Simulation summary

At the r2SCAN+rVV10 level, an unsupported (111) nanosheet comprising 6 cationic layers of m-ZrO2 (P21/c) (bare, Al_Zr (1) with H_i (1) per 49 Å² cell, both in the surface cation layer) (remark: this method missed its lab check; includes a lasting rearrangement of the host) shows an E_seg (referenced to the film center, negative if favorable) of -0.956 eV per Al.